Simulation summary

Within rev-vdW-DF2//r2SCAN+rVV10, an inhibitor layer of imidazole (bound by imidazole → C3H3N2* + ½ H2) on bare W(110) (1.48 nm² cell) (remark: r2SCAN+rVV10 missed its lab check on layers' densities and losses) is found to have a ΔE_rxn per added molecule, 0 → 0.7 nm⁻² of -2.13 eV, a ΔE_rxn per added molecule, 0.7 → 1.3 nm⁻² of -2.10 eV, a ΔE_rxn per added molecule, 1.3 → 2 nm⁻² of -2.05 eV, a ΔE_rxn per added molecule, 2 → 2.7 nm⁻² of -2.06 eV, a ΔE_rxn per added molecule, 2.7 → 3.4 nm⁻² of -1.80 eV and a ΔE_rxn per added molecule, 3.4 → 4 nm⁻² of -1.66 eV. Within r2SCAN+rVV10 on rev-vdW-DF2 geometries, an ordered monolayer of the amine C4H11N (R-NH2 → RNH2*, R = butyl) on bare Cu(111) (remark: not checked against measurements; a small difference, which magnifies errors; at one density or more, not every molecule is bonded to the surface) is found to have a reaction energy ΔEr per molecule inserted into the monolayer (from 4.55 to 5.21 molecules/nm², negative if downhill) of -0.8 eV. An ordered monolayer of the carboxylic acid C3H6O2 (R-COOH → RCOO* + H*, R = ethyl, H* on a surface anion) on clean monoclinic HfO2(001) was studied in BEEF-vdW on rev-vdW-DF2 geometries (remark: not checked against measurements; a small difference, which magnifies errors; at one density or more, includes a rearrangement of the surface), where its reaction energy ΔEr per molecule inserted into the monolayer (from 2.53 to 3.79 molecules/nm², negative if downhill) equals -0.9 eV. An ordered monolayer of the carboxylic acid C13H23F3O2 (R-COOH → RCOO* + H*, R = 12,12,12-trifluorododecyl, H* on a surface anion) on clean alpha-Al2O3 (0001) was studied in rev-vdW-DF2 (remark: not checked against measurements; a small difference, which magnifies errors; at one density or more, includes a rearrangement of the surface; at one density or more, a surface atom has sunk, which raises the work function, and another form may be as low), where its reaction energy ΔEr per molecule inserted into the monolayer (from 3.41 to 3.83 molecules/nm², negative if downhill) equals -3.7 eV. An ordered monolayer of the aminosilane C6H17NSi (O-H* + R-SiMe2(NMe2) → O-SiMe2R* + HNMe2, R = ethyl) on α-SiO2(0001) (quartz) bearing 9.7 geminal Si-OH groups per nm² was studied in BEEF-vdW on rev-vdW-DF2 geometries (remark: not checked against measurements; a small difference, which magnifies errors), where its reaction energy ΔEr per molecule inserted into the monolayer (from 1.95 to 2.44 molecules/nm², negative if downhill) equals -0.7 eV and its reaction energy ΔEr per molecule inserted into the monolayer (from 2.44 to 3.25 molecules/nm², negative if downhill) equals 1.7 eV. An ordered monolayer of the phosphonic acid C12H27O3P (R-PO(OH)2 → RPO3* + H2, R = dodecyl) on clean Ru(0001) was studied in optB88-vdW on rev-vdW-DF2 geometries (remark: not checked against measurements; a small difference, which magnifies errors), where its reaction energy ΔEr per molecule inserted into the monolayer (from 3.17 to 3.97 molecules/nm², negative if downhill) equals -3.8 eV and its reaction energy ΔEr per molecule inserted into the monolayer (from 3.97 to 4.54 molecules/nm², negative if downhill) equals -3.6 eV. An inhibitor layer of CF3C2H4SH (bound by CF3C2H4SH → C3H4SF3* + ½ H2) on clean Mo(110) (supercell area of 1.54 nm²) was studied in optB88-vdW//r2SCAN+rVV10 (remark: r2SCAN+rVV10 missed its lab check on layers' densities and losses; its electronic state is in doubt), where its ΔE_rxn per added molecule, 3.9 → 4.6 nm⁻² equals -2.50 eV, its ΔE_rxn per added molecule, 4.6 → 5.2 nm⁻² equals -1.72 eV, its ΔE_rxn per added molecule, 5.2 → 5.9 nm⁻² equals -1.45 eV and its ΔE_rxn per added molecule, 5.9 → 6.5 nm⁻² equals 1.56 eV.